| crystal | case | theory | remark | mean Bader charge of the Si bonded to it (before the kick) [e] |
|---|---|---|---|---|
| H-terminated Si(100)-(2×1) (one H per dimer atom) after addition of 0.8 HF per nm² | recoil ejection of F from the surface, outermost F atom with 1 F-Si bond to the surface, recoil along the outward surface normal, 1.18 nm² cell, 0 K | r²SCAN | Bader's method divides the host's own bonds unreliably | 1.34 |